Crystal	Symmetry	Case	Theory	Remark	Result
Ir3AsS4	C2	without spin polarization	r²SCAN	-	volume 16 Å³ per atom
cesium platinum oxide (Cs2PtO2)	Immm	-	r²SCAN+rVV10	-	bulk modulus 66 GPa
EuCN2	Pnma	-	r²SCAN+rVV10	-	shear modulus 15 GPa; Young's modulus 41 GPa
cesium sodium nickel oxide (Cs4NaNi3O8)	Amm2	-	r²SCAN	-	magnetic moment 0.0 μB per atom
CrSn2 intermetallic	C2/c	without spin polarization	PBE	-	shear modulus 60 GPa; Young's modulus 149 GPa
wurtzite LiF	P63mc	-	G₀W₀@r²SCAN, before the exciton	-	calculated band gap by G0W0, before the exciton 13.19 eV
palladium antimonide (Pd3Sb)	Fm-3m	compare: mixture	LDA against the same mixture	-	energy in LDA above the mixture of its competing phases 57 meV per atom
ErIrSn intermetallic	P-62m	-	PBE	-	shear modulus 45 GPa; Young's modulus 121 GPa
SrCaNCl	R-3m	-	r²SCAN+rVV10	-	formation energy -1.8 eV per atom
copper manganese molybdenum oxide (CuMnMoO5)	C2/c	-	r²SCAN+U	-	largest atomic moment 4.17 μB; magnetisation 0.00 T; lead of parallel spins over the best other order -22.3 meV per magnetic atom
PmMg12Cd2SnBi9	P-1	without spin polarization	r²SCAN	-	volume 31 Å³ per atom
cobalt vanadium oxide (CoVO3)	P-1	-	r²SCAN	-	volume 10 Å³ per atom
YAcPdSe2S	Cmcm	compare: mixture	PBEsol against the same mixture	-	energy in PBEsol above the mixture of its competing phases -49 meV per atom
MgO2	Pnnm	-	r²SCAN+rVV10	-	magnetic moment 0.0 μB per atom
ReF6	C2/c	-	r²SCAN+rVV10	the magnetic order is undecided	magnetic moment 0.1 μB per atom
Ba(CN)2	P4_2/nmc	-	r²SCAN	-	volume 22 Å³ per atom